Computed values

Q: What does a mean-field microkinetic model on optB88-vdW//rev-vdW-DF2 (worse than guessing on published processes) give for thermal atomic layer deposition of Mo on Mo(110) using Mo(CH2CHCH2)4 and 1,3-cyclohexadiene (doses: 10 Pa for 2 s then 100 Pa for 10 s, with 5 s purges, chd: 1,3-cyclohexadiene) (remark: this model missed its lab check; the precursor already loosens a ligand as it lands; the model has no sink for the precursor's carbon, so any that stays limits growth; no growth of Mo, with solid C favoured; that may be false, as this functional puts deposition too far uphill)?
A: The net Mo growth per cycle (100 °C) is 0.00 atoms/nm², the net Mo growth per cycle (200 °C) is 0.00 atoms/nm², the net Mo growth per cycle (300 °C) is 0.00 atoms/nm² and the net Mo growth per cycle (400 °C) is 0.00 atoms/nm².